Simulation summary

- BeHgS<sub>2</sub> (space group P-4m2), substitutional Ga impurity at the Be site, on 1 of 8 sublattice sites: WC calculated largest gap near E<sub>F</sub> 0.841 eV, calculated energy separation between the highest filled and lowest empty states 0.000 eV
- Tl<sub>2</sub>SeI<sub>4</sub> (space group I4/mmm), neutral O interstitial, simulation box of 28 atoms: DFT (LDA) calculated largest gap near E<sub>F</sub> 0.682 eV, calculated energy separation between the highest filled and lowest empty states 0.682 eV
- GaAlSeS (space group P3m1), neutral antisite S on the Se sublattice, simulation box of 36 atoms: HSE06+D3(BJ) calculated largest gap near E<sub>F</sub> 2.112 eV, calculated energy separation between the highest filled and lowest empty states 2.112 eV
- Y<sub>6</sub>ScAlN<sub>8</sub> (space group P2/m), neutral antisite Sc on the Y sublattice (site 1 of 4), simulation box of 32 atoms: TM calculated largest gap near E<sub>F</sub> 0.353 eV, calculated energy separation between the highest filled and lowest empty states 0.353 eV